At the r²SCAN level, tetragonal NaAgS [I4/mmm, no. 139] shows an enthalpy of formation of -0.72 eV atom⁻¹.
At the PBEsol level, orthorhombic ordered Zr₀.₂₅Ti₀.₇₅O₂ [Cmmm, no. 65] shows a mean atomic volume of 10.9 Å³ per atom.